First-principles data

HgVF6 in P-1
functional: r2SCAN+U
formation energy: -2.49 eV per atom

EuCuSb in P63/mmc
functional: DFT (r2SCAN)
formation energy: -0.84 eV per atom

TiFeAs in P4/nmm, no spin
functional: DFT (r2SCAN)
formation energy: -0.53 eV per atom

LiEuAs in P-6m2
functional: DFT (r2SCAN)
formation energy: -1.12 eV per atom

OsRhGeP7 in P1
functional: DFT (r2SCAN)
formation energy: -0.45 eV per atom

CsGeF5 in C2221
functional: DFT-PBE
formation energy: -2.63 eV per atom

MgNi4Cu in F-43m
functional: DFT-PBEsol
formation energy: -0.03 eV per atom

Pb3Ta4O13 in R3m
functional: DFT (r2SCAN)
formation energy: -2.63 eV per atom